Calculated properties

A 2D slab of Zr₂TiS₆ was studied in PET-OMAD-S (machine-learned potential), where its enthalpy of formation equals -1.5 eV atom⁻¹.
CoFeCrSi (F4̄3m) was studied in revPBE (remark: doubtful: it includes the strain energy of another functional's geometry), where its enthalpy of formation equals -0.2 eV atom⁻¹.
Al₃Sc₂YN₆ (Cm) was studied in DFT (PBE), where its enthalpy of formation equals -1.3 eV atom⁻¹.
Within PET-MAD-S 1.6+D3(BJ) (machine-learned potential), InGa5N6 (R3) is found to have an enthalpy of formation of -0.6 eV atom⁻¹.
Within PET-OMat-S (machine-learned potential), WTaSi₄ (Cmmm) is found to have an enthalpy of formation of -0.4 eV atom⁻¹.
Within DFT (LDA), WNbB₂ (Amm2) is found to have an enthalpy of formation of -0.7 eV atom⁻¹.
CuPt-ordered GaInSb₂ was studied in PBE+D3 (remark: doubtful: it includes the strain energy of another functional's geometry), where its enthalpy of formation equals -0.1 eV atom⁻¹.
Within DFT (r2SCAN), CoNiSi2 (Pmc21) is found to have an enthalpy of formation of -0.5 eV atom⁻¹.
Within PET-OMat-S (machine-learned potential), InYP₂ (R3̄m) is found to have an enthalpy of formation of -0.7 eV atom⁻¹.
Within MACE-MPA-0 (machine-learned potential), a 2D slab of MoNbSe₄ (Cm) (1L) (remark: doubtful: it includes the strain energy of another functional's geometry) is found to have an enthalpy of formation of -0.8 eV atom⁻¹.
ReFeTh₂B₈ (Amm2) was studied in DFT (PBEsol), where its enthalpy of formation equals -0.6 eV atom⁻¹.
Within SevenNet-l3i5 (machine-learned potential), a 2D slab of ReMoS₄ (C2/m) (1L) (remark: doubtful: it includes the strain energy of another functional's geometry) is found to have an enthalpy of formation of -0.7 eV atom⁻¹.